Formula & Case & Method & Remark & In 3d5/2 binding energy (referenced to the vacuum level of the adsorbate-free surface, calibrated to one measured line) [eV] \\
\hline
bare bixbyite In2O3(111) & surface In atom (bonded to 5 O, and to F of the adsorbate; 0.8 Å below the adsorbate-free surface's top heavy atom; one of 2 alike) beside reacted HF (split into F (on In) and H (on O)), coverage 0.56 per nm² & HSE06 ΔSCF on r2SCAN+rVV10 geometries & its lab check passed, but had no case like this; its calibration, in a metal, may not carry over; other products may be lower & 449.61 \\